DFT results

When Be-doped Si (Fd-3m, 3.9×10²⁰ cm⁻³, 0.781 at.% substitutional Be) (periodic neutral impurities, r2SCAN lattice of the undoped host, spin-orbit coupling neglected) is calculated with LAK on r2SCAN geometries (remark: the same calculation in HSE06 missed its lab check; the mass is rough, as the band is strongly mixed), the m*h,opt is 0.422 m_0 and the bare free-carrier plasmon energy is 1.59 eV.